According to DFT (PBEsol), Y4ZnPdAu2Al8 (Cm) has a density of states within about 0.4 eV of the Fermi level of 0.371 states/eV per atom and an energy of mixing from Y2PdAuAl4 and Y2ZnAuAl4 in the Amm2 structure of -3.319 meV/atom. According to HISS, La replacing Ti (6-fold site) in Ti3C2Si MAX phase (5.56% La-doped) has a density of states within about 0.4 eV of the Fermi level of 0.249 states/eV per atom. According to HSE06+D3(BJ), Sb substituting for S (site 4 of 7) in NbW3S7Se (Cm) (1 in 14) has a density of states within about 0.4 eV of the Fermi level of 0.194 states/eV per atom. According to r2SCAN meta-GGA, Fe2Mn (P-3m1) has a density of states within about 0.4 eV of the Fermi level of 0.876 states/eV per atom, a spin polarisation near the Fermi level of 41.99 % and a largest spin moment on one atom of 2.449 μB. According to optPBE-vdW, vanadium replacing Ti in Ti3Zn3N (Fd-3m) (substitution level 1/12) has a density of states within about 0.4 eV of the Fermi level of 0.713 states/eV per atom. At the HSE06 hybrid DFT level, Ta2Al (I41/amd) (remark: doubtful: the average over energy may be far from the value at the Fermi level itself, and can even change the other way) shows a density of states within about 0.4 eV of the Fermi level of 0.358 states/eV per atom. At the r²SCAN+SOC level, a neutral interstitial C atom in MgPt2Ga (P63/mmc) (32 atoms/cell) shows a density of states within about 0.4 eV of the Fermi level of 0.325 states/eV per atom. According to TM, Co3GaC (Pm-3m) has a density of states within about 0.4 eV of the Fermi level of 0.773 states/eV per atom. According to vdW-DF-cx, Ta5Al6 (Cmmm) has a density of states within about 0.4 eV of the Fermi level of 0.510 states/eV per atom. At the HISS level, a neutral Sn vacancy in YPdSn (P31m) (27-atom cell) shows a density of states within about 0.4 eV of the Fermi level of 0.371 states/eV per atom. At the DFT-LDA level, Ta replacing Mo (site 2 of 2) in TiMoC (R3m) (substitution level 1/8) shows a density of states within about 0.4 eV of the Fermi level of 0.787 states/eV per atom. At the MS-PBEl level, C substituting for N in Zr4PN2 (Cmcm) (1 in 8) shows a density of states within about 0.4 eV of the Fermi level of 0.428 states/eV per atom. According to TASK, a neutral vacant Mg site in MgLa3O (Pm-3m) (40 atoms/cell) has a density of states within about 0.4 eV of the Fermi level of 0.785 states/eV per atom. According to r2SCAN meta-GGA, a neutral vacant Ta site (next to 4 Fe, 4 Nb and 6 Ta) in Ta3Nb2Fe (Cmmm) (24 atoms/cell) has a density of states within about 0.4 eV of the Fermi level of 1.100 states/eV per atom, a spin polarisation near the Fermi level of -0.21 %, a net spin moment of the cell of 4.048 μB and a largest spin moment on one atom of 2.317 μB. At the r²SCAN+SOC level, Cd substituting for Ga in ScGaAl (P-6m2) (1 in 12) (remark: doubtful) shows a density of states within about 0.4 eV of the Fermi level of 0.351 states/eV per atom. According to HSE06 hybrid DFT, Ti replacing Y (12-fold site) in Y2Pt5Si2 (P4/mmm) (substitution level 1/8) has a density of states within about 0.4 eV of the Fermi level of 0.322 states/eV per atom. At the r²SCAN+rVV10 level, PtNi5Al6 (Pmmm) shows a density of states within about 0.4 eV of the Fermi level of 0.412 states/eV per atom. According to rev-vdW-DF2, Ta2Nb4C3 (Cm) has a density of states within about 0.4 eV of the Fermi level of 0.459 states/eV per atom. At the HSE06 hybrid DFT level, a neutral Al-on-Ge antisite defect (site 2 of 5) in Zr4AlGe7 (C2) (48 atoms/cell) shows a density of states within about 0.4 eV of the Fermi level of 0.187 states/eV per atom. At the r2SCAN meta-GGA level, Mg replacing In in Ni3InSn2 (P6/mmm) (substitution level 1/6) shows a density of states within about 0.4 eV of the Fermi level of 0.411 states/eV per atom. At the DFT-LDA level, C substituting for P (site 2 of 2) in La6As2P3S (P-1) (1 in 9) shows a density of states within about 0.4 eV of the Fermi level of 0.193 states/eV per atom. At the DFT (PBEsol) level, a neutral vacant O site (site 2 of 3) in Mn3TeO8 (C2/m) (36 atoms/cell) (remark: not the ground state; doubtful: the cell isn't fully relaxed) shows a density of states within about 0.4 eV of the Fermi level of 0.329 states/eV per atom, a spin polarisation near the Fermi level of -2.11 %, a net spin moment of the cell of 28.95 μB and a largest spin moment on one atom of 3.208 μB. According to DFT (PBEsol), a neutral Ir interstitial in Y3IrPdAgIn3 (P3) (27 atoms/cell) has a density of states within about 0.4 eV of the Fermi level of 0.532 states/eV per atom. According to DFT-LDA, Sc4BiTeS2 (Pmmm) has a density of states within about 0.4 eV of the Fermi level of 0.643 states/eV per atom.